Crystal & System & Functional & Remark & Adsorption energy penalty vs. the clean surface (positive = weaker binding) [eV] \\
\hline
BH2(ads) on Rh(111) with an initial acetylacetonate coverage of 1.9 per nm² & 1.57 nm² cell, acac: acetylacetonate & optB88-vdW//rev-vdW-DF2 & the same calculation in rev-vdW-DF2 missed its lab check on clean surfaces; the clean surface's cell may differ in width & 0.05 \\
Si2Cl6 on Cp-covered NiSi(111) (mixed Ni/Si termination, initially 1.9 Cp ligands per nm²) & cell cross-section 1.54 nm^2 & optB88-vdW//rev-vdW-DF2 & the same calculation in rev-vdW-DF2 missed its lab check on clean surfaces; the clean surface's cell may differ in width & -0.25 \\
Al(dmap)(CH3) adsorbed on Al-terminated θ-CuAl2(001) precovered with 3.3 dmap per nm² & 1.83 nm² cell, dmap: 1-dimethylamino-2-propoxide & r²SCAN+rVV10//rev-vdW-DF2 & the same calculation in rev-vdW-DF2 missed its lab check on clean surfaces; the clean surface's cell may differ in width; it binds differently on the clean surface & 2.54 \\
SiH4 adsorbed on a silicon-terminated NbSi2(10-12) slab precovered with 9.1 chlorine atoms per nm² & cell cross-section 1.53 nm^2 & r²SCAN+rVV10//rev-vdW-DF2 & the same calculation in rev-vdW-DF2 missed its lab check on clean surfaces; the surface itself rearranges; an adsorbed state may be short-lived; the layer has a lower arrangement that the search missed; the search may have missed a lower arrangement of the layer; may include a further rebuilding of the surface; it binds differently on the clean surface & 0.66 \\
Si2H6 adsorbed on the CH3-precovered Si-terminated TaSi2(10-12) surface (7.9 CH3/nm²) & cell cross-section 1.53 nm^2 & rev-vdW-DF2 & this method missed its lab check on clean surfaces; the surface itself rearranges; an adsorbed state may be short-lived; it may split as it lands; an adsorbate has partly split; the layer has a lower arrangement that the search missed; it binds differently on the clean surface & 1.12 \\
CH3CHI adsorbed on Ru(0001) precovered with 1.3 dmpd per nm² & 1.59 nm² cell, dmpd: 2,4-dimethylpentadienyl & r²SCAN+rVV10//rev-vdW-DF2 & the same calculation in rev-vdW-DF2 missed its lab check on clean surfaces; the clean surface's cell may differ in width & -1.39 \\
ScCp3 adsorbed on Al/Sc-terminated Al3Sc(111) precovered with 10.3 Sc per nm² & cell cross-section 2.03 nm^2 & rev-vdW-DF2 & this method missed its lab check on clean surfaces; an adsorbed state may be short-lived; it may split as it lands; it binds differently on the clean surface & -2.58 \\
C6H6 adsorbed on Ru/Si-terminated CsCl-type RuSi(110) precovered with 14.4 Si per nm² & 0.97 nm² cell & optB88-vdW//rev-vdW-DF2 & the same calculation in rev-vdW-DF2 missed its lab check on clean surfaces; it binds differently on the clean surface & 0.00 \\
NH3 adsorbed on Mo(321) precovered with 1.2 C6H6 per nm² & 1.67 nm² cell & RPBE//rev-vdW-DF2 & the same calculation in rev-vdW-DF2 missed its lab check on clean surfaces; the clean surface's cell may differ in width & 0.16 \\
H2O on Ir(111) with 7.8 preadsorbed CO per nm² & cell cross-section 1.03 nm^2 & RPBE//rev-vdW-DF2 & the same calculation in rev-vdW-DF2 missed its lab check on clean surfaces; it binds differently on the clean surface & 0.45 \\
SiCl adsorbed on a silicon-terminated Mo3Si(110) slab precovered with 11.8 oxygen atoms per nm² & cell cross-section 1.35 nm^2 & r²SCAN+rVV10//rev-vdW-DF2 & the same calculation in rev-vdW-DF2 missed its lab check on clean surfaces; the surface itself rearranges; the layer rearranges into a higher form than its reference, and a lower one may exist; an adsorbed state may be short-lived; the layer has a lower arrangement that the search missed; the clean surface was searched harder than the layer & 0.61 \\
Ni(CH2CHCH2)2 adsorbed on Si-terminated NiSi2(111) precovered with 7.8 Cl per nm² & 1.15 nm² cell & r²SCAN+rVV10//rev-vdW-DF2 & the same calculation in rev-vdW-DF2 missed its lab check on clean surfaces; it may split as it lands; it binds differently on the clean surface & 2.54 \\
CH3N(CH3)CH2C(CH3)O adsorbed on Al/Ni-terminated NiAl(110) precovered with 2.4 dmap per nm² & 1.64 nm² cell, dmap: 1-dimethylamino-2-propoxide & r²SCAN+rVV10//rev-vdW-DF2 & the same calculation in rev-vdW-DF2 missed its lab check on clean surfaces; the layer has a lower arrangement that the search missed; the clean surface's cell may differ in width; it binds differently on the clean surface & 1.35 \\
SiH3SiH2 adsorbed on Si-terminated IrSi(011) (axes b < a < c) precovered with 4.4 PF3 per nm² & cell cross-section 1.57 nm^2 & RPBE//rev-vdW-DF2 & the same calculation in rev-vdW-DF2 missed its lab check on clean surfaces; the surface itself rearranges; a bond is so stretched that an adsorbate may be little more than its pieces; an adsorbate has partly split & 2.48 \\
atomic H adsorbed on Al-terminated RuAl(100) precovered with 3.1 (Cp) per nm² & cell cross-section 1.61 nm^2 & rev-vdW-DF2 & this method missed its lab check on clean surfaces; the clean surface's cell may differ in width & -0.11 \\
atomic Cl adsorbed on Si-terminated CoSi2(111) precovered with 2.7 Me-amd per nm² & 1.49 nm² cell, Me-amd: N,N'-dimethylacetamidinate & optB88-vdW//rev-vdW-DF2 & the same calculation in rev-vdW-DF2 missed its lab check on clean surfaces; the layer rearranges into a lower form than its reference; the layer has a lower arrangement that the search missed; the clean surface's cell may differ in width & -0.61 \\
TiCpCl3 adsorbed on Si-terminated C54-TiSi2(111) precovered with 8.8 Si per nm² & cell cross-section 1.82 nm^2 & optB88-vdW//rev-vdW-DF2 & the same calculation in rev-vdW-DF2 missed its lab check on clean surfaces; the search may have missed a lower arrangement of the layer; the clean surface's cell may differ in width & -0.10 \\
SiH2I2 on CoSi(100) (Co/Si termination) precovered by N,N′-diisopropylacetamidinate at 1.3 per nm² & 1.56 nm² cell, iPr-amd: N,N'-diisopropylacetamidinate & rev-vdW-DF2 & this method missed its lab check on clean surfaces; an adsorbate has partly split; an adsorbed state may be short-lived; it may split as it lands; the clean surface's cell may differ in width & 0.40 \\
RhCl(CO)2 adsorbed on Al/Rh-terminated RhAl(110) precovered with 4.0 C2H5 per nm² & 1.01 nm² cell & RPBE//rev-vdW-DF2 & the same calculation in rev-vdW-DF2 missed its lab check on clean surfaces; an adsorbed state may be short-lived; it may split as it lands & 0.99 \\
Al(CH3)3 adsorbed on an aluminum-terminated Al3Ti(110) slab precovered with 6.4 iodine atoms per nm² & cell cross-section 1.4 nm^2 & rev-vdW-DF2 & this method missed its lab check on clean surfaces; an adsorbed state may be short-lived; the layer has a lower arrangement that the search missed; it binds differently on the clean surface & 0.43 \\
AlI3 adsorbed on Al-terminated Al3Ta(110) precovered with 8.6 CH3O per nm² & 1.4 nm² cell & r²SCAN+rVV10//rev-vdW-DF2 & the same calculation in rev-vdW-DF2 missed its lab check on clean surfaces; an adsorbed state may be short-lived; the layer has a lower arrangement that the search missed; it binds differently on the clean surface & 2.13 \\
Pt(CH3)3Cp adsorbed on Si-terminated PtSi(011) (axes b < a < c) precovered with 3.8 N(CH3)2 per nm² & cell cross-section 1.58 nm^2 & RPBE//rev-vdW-DF2 & the same calculation in rev-vdW-DF2 missed its lab check on clean surfaces; it binds differently on the clean surface & 0.26 \\
Ni(CH2CHCH2)(CH2CCH2) adsorbed on Ni-terminated δ-Ni2Si(100) (axes b < a < c) precovered with 8.6 SiCl per nm² & cell cross-section 1.05 nm^2 & r²SCAN+rVV10//rev-vdW-DF2 & the same calculation in rev-vdW-DF2 missed its lab check on clean surfaces; the surface itself rearranges; the layer rearranges into a lower form than its reference; an adsorbed state may be short-lived; it binds differently on the clean surface & 3.61 \\
AlI3* on Al/Co-terminated CoAl(110) precovered with 6.6 CO/nm² & cell cross-section 0.91 nm^2 & RPBE//rev-vdW-DF2 & the same calculation in rev-vdW-DF2 missed its lab check on clean surfaces; an adsorbate has partly split; it may split as it lands; a ligand has nearly left the adsorbed molecule; it binds differently on the clean surface & 2.30 \\